DFT results

Within rev-vdW-DF2, Rh(chd) adsorbed on Rh(111) (chd: 1,3-cyclohexadiene) is found to have an adsorbate net charge from Bader charge analysis of 0.28 e, a ΔΦ_ads at an area of 1.01 nm² per adsorbate of -1.15 eV and an upper end of the adsorbate's harmonic vibrational spectrum of 3094 cm⁻¹.

H2 on unpassivated TiN(100) (coverage 0.86 per nm², intact) was studied in r²SCAN+rVV10, where its Q_Bader(adsorbate), net equals -0.02 e and its change in surface work function due to the adsorbate equals -0.11 eV.

Within r²SCAN+rVV10, NH3 adsorbed on chlorinated α-Al2O3(0001), with 5.1 terminal Cl and 5.1 bridging OH per nm² (coverage 0.73 per nm², intact) (remark: at best metastable, as a reacted form is lower in r2SCAN+rVV10) is found to have a Q_Bader(adsorbate), net of 0.02 e and a vacuum-level change caused by the adsorbate of -0.60 eV.

Al(iPr)3 adsorbed on α-cristobalite SiO2(101) with 4.9 single silanols per nm² (coverage 0.61 per nm², intact) was studied in r²SCAN+rVV10, where its Q_Bader(adsorbate), net equals 0.04 e and its vacuum-level change caused by the adsorbate equals 0.28 eV.

Within rev-vdW-DF2, H adatom on Ru(0001) precovered with 7.5 CO per nm² (1.59 nm² cell) is found to have an adsorbate net charge from Bader charge analysis of -0.24 e, a ΔΦ (after minus before adsorption) of -0.01 eV and an upper end of the adsorbate's harmonic vibrational spectrum of 1178 cm⁻¹.

Within rev-vdW-DF2, CCH2CH2CCCH2CHC adsorbed on Ir(211) with an O precoverage of 3.7 nm⁻² (1.09 nm² cell) (remark: the layer rearranges into a higher form than its reference, and a lower one may exist) is found to have an adsorbate net charge from Bader charge analysis of -0.54 e, a ΔΦ (after minus before adsorption) of -1.26 eV and an upper end of the adsorbate's harmonic vibrational spectrum of 3009 cm⁻¹.

Within rev-vdW-DF2, Co(CO)2 adsorbed on CoSi2(110) exposing both Co and Si atoms (remark: some starts fell apart, so it may be short-lived) is found to have an adsorbate net charge from Bader charge analysis of -0.39 e, a ΔΦ_ads at an area of 1.21 nm² per adsorbate of 0.36 eV and an upper end of the adsorbate's harmonic vibrational spectrum of 1990 cm⁻¹.

isobutane adsorbed on bare Cu(111) (coverage 1.14 per nm², intact) was studied in r²SCAN+rVV10, where its Q_Bader(adsorbate), net equals -0.03 e and its change in surface work function due to the adsorbate equals -0.43 eV.

Within rev-vdW-DF2, SiSiSi adsorbed on the Mo(110) surface is found to have an adsorbate net charge from Bader charge analysis of -0.68 e, a ΔΦ_ads at an area of 1.12 nm² per adsorbate of 0.09 eV and an upper end of the adsorbate's harmonic vibrational spectrum of 329 cm⁻¹.

Within rev-vdW-DF2, CHCC adspecies on the Si termination of NiSi2(111) is found to have an adsorbate net charge from Bader charge analysis of -1.85 e, a ΔΦ_ads at an area of 1.15 nm² per adsorbate of -0.21 eV and an upper end of the adsorbate's harmonic vibrational spectrum of 3121 cm⁻¹.

Ta(NtBu)(NEt2)3 adsorbed on Ge(100)-(2×1), with one Cl on each dimer atom (coverage 0.39 per nm², intact) was studied in r²SCAN+rVV10 (remark: the gap nearly closes, so it's sensitive to the cell and method), where its Q_Bader(adsorbate), net equals 0.14 e and its vacuum-level change caused by the adsorbate equals -0.12 eV.

TiCpCl2 adsorbed on Si-terminated C54-TiSi2(111) was studied in rev-vdW-DF2, where its adsorbate net charge from Bader charge analysis equals -0.03 e, its ΔΦ_ads at an area of 1.36 nm² per adsorbate equals -0.31 eV and its upper end of the adsorbate's harmonic vibrational spectrum equals 3165 cm⁻¹.

CCHCHCHC adsorbate on the aluminum-terminated (001) face of θ-CuAl2 was studied in rev-vdW-DF2, where its adsorbate net charge from Bader charge analysis equals -3.65 e, its ΔΦ_ads at an area of 1.46 nm² per adsorbate equals -0.10 eV and its upper end of the adsorbate's harmonic vibrational spectrum equals 3054 cm⁻¹.

Within rev-vdW-DF2, AlCl4 adspecies on the Al termination of RuAl(100) is found to have an adsorbate net charge from Bader charge analysis of -1.36 e, a ΔΦ_ads at an area of 1.07 nm² per adsorbate of 0.92 eV and an upper end of the adsorbate's harmonic vibrational spectrum of 327 cm⁻¹.

Within r²SCAN+rVV10, CH4 on the fully Si–H terminated 4H-SiC(0001) surface (coverage 1.02 per nm², intact) is found to have a Q_Bader(adsorbate), net of -0.01 e and a vacuum-level change caused by the adsorbate of -0.02 eV.

HCO adspecies on the Al termination of Al3Ta(110) was studied in rev-vdW-DF2, where its adsorbate net charge from Bader charge analysis equals -1.88 e, its ΔΦ_ads at an area of 1.4 nm² per adsorbate equals -0.01 eV and its upper end of the adsorbate's harmonic vibrational spectrum equals 2972 cm⁻¹.

Within r²SCAN+rVV10, atomic Cl on OH/H2O-covered GaN(0001) (OH on 75% and H2O on 25% of top Ga atoms) (coverage 0.95 per nm²) (remark: the slab has an unscreened polarization field; the surface is metastable, as it has a lower form) is found to have a Q_Bader(adsorbate), net of -0.30 e, a vacuum-level change caused by the adsorbate of 0.44 eV and an adsorbate spin magnetic moment from Hirshfeld partitioning (absolute value) of 0.59 Bohr magnetons.

Within r²SCAN+rVV10, HexSH adsorbed on β-Si3N4(0001) with 6.0 F and 6.0 NH per nm² (coverage 0.67 per nm², intact) is found to have a Q_Bader(adsorbate), net of 0.07 e and a vacuum-level change caused by the adsorbate of -0.33 eV.

NH2 adsorbed on Si(111), with one CH3 on each top Si atom (coverage 0.87 per nm², intact) was studied in r²SCAN+rVV10 (remark: at best metastable, as a reacted form is lower in r2SCAN+rVV10; a bond of the surface opens; some Bader basins are ill defined), where its Q_Bader(adsorbate), net equals -0.81 e.

SiH3(NMe2) adsorbed on fluorinated rutile TiO2(110), with 5.2 terminal F and 5.2 bridging F per nm² (coverage 0.87 per nm², intact) was studied in r²SCAN+rVV10 (remark: the gap nearly closes, so it's sensitive to the cell and method; the surface is metastable, as it has a lower form; at best metastable, as a reacted form is lower in r2SCAN+rVV10), where its Q_Bader(adsorbate), net equals 0.47 e, its vacuum-level change caused by the adsorbate equals -1.44 eV and its adsorbate spin magnetic moment from Hirshfeld partitioning (absolute value) equals 0.42 Bohr magnetons.

Within rev-vdW-DF2, SiBrN(CH3)2 adspecies on the Si termination of Mo3Si(110) is found to have an adsorbate net charge from Bader charge analysis of -0.16 e, a ΔΦ_ads at an area of 1.35 nm² per adsorbate of -0.16 eV and an upper end of the adsorbate's harmonic vibrational spectrum of 3025 cm⁻¹.

HCl adsorbed on unsupported graphene (coverage 0.77 per nm², intact) was studied in r²SCAN+rVV10, where its Q_Bader(adsorbate), net equals -0.02 e and its change in surface work function due to the adsorbate equals 0.33 eV.

SiClCH3 adsorbed on Ti5Si3(0001) exposing both Si and Ti atoms was studied in rev-vdW-DF2 (remark: the program warned about an electronic state; some starts fell apart, so it may be short-lived), where its adsorbate net charge from Bader charge analysis equals -0.94 e, its ΔΦ_ads at an area of 1.44 nm² per adsorbate equals 0.03 eV and its upper end of the adsorbate's harmonic vibrational spectrum equals 3033 cm⁻¹.

Within rev-vdW-DF2, SiBrN(CH3)2 adspecies on the Si termination of TaSi2(10-12) is found to have an adsorbate net charge from Bader charge analysis of -0.68 e, a ΔΦ_ads at an area of 1.53 nm² per adsorbate of -0.39 eV and an upper end of the adsorbate's harmonic vibrational spectrum of 3036 cm⁻¹.

Within r²SCAN+rVV10, SiH3(NMe2) adsorbed on hydroxylated rutile SnO2(110), with 4.7 terminal OH and 4.7 bridging OH per nm² (coverage 0.78 per nm², intact) is found to have a Q_Bader(adsorbate), net of 0.13 e and a vacuum-level change caused by the adsorbate of -0.61 eV.

SiH2(NHtBu)2 adsorbed on Si0.5Ge0.5(100)-(2×1), with one H on each dimer atom (coverage 0.41 per nm², intact) was studied in r²SCAN+rVV10 (remark: one random arrangement of the alloy), where its Q_Bader(adsorbate), net equals 0.00 e and its vacuum-level change caused by the adsorbate equals -0.20 eV.

AlFI adsorbed on IrAl(110) exposing both Al and Ir atoms was studied in rev-vdW-DF2 (remark: some starts fell apart, so it may be short-lived), where its adsorbate net charge from Bader charge analysis equals 0.71 e, its ΔΦ_ads at an area of 1.02 nm² per adsorbate equals 0.08 eV and its upper end of the adsorbate's harmonic vibrational spectrum equals 826 cm⁻¹.

SiClF adsorbed on Ru/Si-terminated CsCl-type RuSi(110) was studied in rev-vdW-DF2, where its adsorbate net charge from Bader charge analysis equals 0.15 e, its ΔΦ_ads at an area of 0.97 nm² per adsorbate equals 0.45 eV and its upper end of the adsorbate's harmonic vibrational spectrum equals 811 cm⁻¹.

GaMe3 adsorbed on bare cubic TaN(100), distorted (coverage 0.65 per nm², intact) was studied in r²SCAN+rVV10 (remark: the thin slab distorts; the surface is metastable, as it has a lower form), where its Q_Bader(adsorbate), net equals -0.08 e and its change in surface work function due to the adsorbate equals -0.18 eV.